Simulation summary

DFT-HSE06 run on Ca2MgS3 (space group P-3m1), (10-10) surface, 10.1 Å film finished: calculated energy band gap = 2.8 eV